DFT results

1. the reaction Rh(hfac)(CO)* → Rh(CO)* + hfac* on Rh(100), hfac: hexafluoroacetylacetonate: RPBE//rev-vdW-DF2 (remark: this method puts whole depositions too far uphill) reaction energy (each species adsorbed separately) 0.27 eV